Calculated properties

Formula & Space group & System & Functional & Remark & Result \\
\hline
ordered Sn₀.₈₇₅Ge₀.₁₂₅O₂ & Immm, No. 71 & Ge on the Sn site (Ge_Sn), site 2a at 0 0 0, in the growth that favours it most & r2SCAN with HSE06 band edges & - & formation energy in the 0 charge state with the Fermi level at the valence band maximum 0.18 eV \\
FeAs2 & Pnnm & interstitial H, in the growth that favours it most & r2SCAN with HSE06 band edges & further charges may be stable & formation energy in the +1 charge state with the Fermi level at the valence band maximum 0.69 eV \\
Mg₃WN₄ & Pmn2₁, No. 31 & W interstitial (Wᵢ), in the growth that favours it most & r2SCAN with HSE06 band edges & - & formation energy in the 0 charge state with the Fermi level at the valence band maximum 8.56 eV; formation energy in the -1 charge state with the Fermi level at the valence band maximum 12.21 eV; formation energy in the -2 charge state with the Fermi level at the valence band maximum 17.16 eV; formation energy in the -3 charge state with the Fermi level at the valence band maximum 22.29 eV \\
Y3Au3Sb4 & I-43d & O on Sb's site, in the growth that favours it most & r2SCAN with HSE06 band edges & further charges may be stable & formation energy in the +1 charge state with the Fermi level at the valence band maximum 3.25 eV; formation energy in the 0 charge state with the Fermi level at the valence band maximum 3.81 eV; formation energy in the -1 charge state with the Fermi level at the valence band maximum 4.26 eV; formation energy in the -2 charge state with the Fermi level at the valence band maximum 5.02 eV; formation energy in the -3 charge state with the Fermi level at the valence band maximum 5.92 eV \\
Sr₂Bi₂O₂Se₃ & C2/m, No. 12 & La dopant on a Sr site (La_Sr), in the growth that favours it most & r2SCAN with HSE06 band edges & - & formation energy in the +1 charge state with the Fermi level at the valence band maximum -0.61 eV; formation energy in the 0 charge state with the Fermi level at the valence band maximum 1.06 eV; formation energy in the -1 charge state with the Fermi level at the valence band maximum 2.44 eV \\
In₂GeSe & I-42d, No. 122 & In-site vacancy (V_In), in the growth that favours it most & r2SCAN+rVV10 with HSE06 band edges & further charges may be stable & formation energy in the +1 charge state with the Fermi level at the valence band maximum 1.95 eV; formation energy in the -1 charge state with the Fermi level at the valence band maximum 2.68 eV; formation energy in the -2 charge state with the Fermi level at the valence band maximum 3.54 eV; formation energy in the -3 charge state with the Fermi level at the valence band maximum 4.51 eV \\
CaGaO(BO₃) & Ccc2, No. 37 & O interstitial (Oᵢ), in the growth that favours it most & r2SCAN with HSE06 band edges & - & formation energy in the +1 charge state with the Fermi level at the valence band maximum 1.11 eV; formation energy in the 0 charge state with the Fermi level at the valence band maximum 2.68 eV; formation energy in the -1 charge state with the Fermi level at the valence band maximum 5.65 eV; formation energy in the -2 charge state with the Fermi level at the valence band maximum 8.84 eV \\
Zn2SnSiN4 & Pmn21 & Al on Zn's site, in equilibrium with the phases into which the crystal would decompose & r2SCAN with HSE06 band edges & - & formation energy in the +1 charge state with the Fermi level at the valence band maximum -1.16 eV; formation energy in the 0 charge state with the Fermi level at the valence band maximum 1.36 eV \\
lithium hydrazinium fluoroberyllate (LiBeN₂H₅F₄) & Pna2₁, No. 33 & S dopant on a F site (S_F), site 4a at 0.2 0.89 0.8, in equilibrium with the phases into which the crystal would decompose & r2SCAN with HSE06 band edges & - & formation energy in the +1 charge state with the Fermi level at the valence band maximum -0.76 eV; formation energy in the 0 charge state with the Fermi level at the valence band maximum 2.52 eV; formation energy in the -1 charge state with the Fermi level at the valence band maximum 5.46 eV \\
InSb₂S₄Cl & C2/m, No. 12 & S-site vacancy (V_S), site 4i at 0.04 0 0.22, in the growth that favours it most & r2SCAN+rVV10 with HSE06 band edges & further charges may be stable & formation energy in the +2 charge state with the Fermi level at the valence band maximum -1.23 eV; formation energy in the +1 charge state with the Fermi level at the valence band maximum 0.25 eV; formation energy in the 0 charge state with the Fermi level at the valence band maximum 1.51 eV; formation energy in the -1 charge state with the Fermi level at the valence band maximum 3.14 eV; formation energy in the -2 charge state with the Fermi level at the valence band maximum 4.34 eV \\
Ba2YGaTe5 & Cmc21 & Tm on Y's site, in the growth that favours it most & r2SCAN+rVV10 with HSE06 band edges & - & formation energy in the +2 charge state with the Fermi level at the valence band maximum 0.78 eV; formation energy in the 0 charge state with the Fermi level at the valence band maximum 0.07 eV \\
calcium selenogallate (CaGa₂Se₄) & Fddd, No. 70 & Se on the Ga site (Se_Ga), site 32h at 0.08 0.3 0.25, in the growth that favours it most & r2SCAN with HSE06 band edges & - & formation energy in the +3 charge state with the Fermi level at the valence band maximum 0.23 eV; formation energy in the +2 charge state with the Fermi level at the valence band maximum 0.51 eV; formation energy in the +1 charge state with the Fermi level at the valence band maximum 0.62 eV; formation energy in the -1 charge state with the Fermi level at the valence band maximum 2.83 eV; formation energy in the -2 charge state with the Fermi level at the valence band maximum 5.26 eV; formation energy in the -3 charge state with the Fermi level at the valence band maximum 7.53 eV \\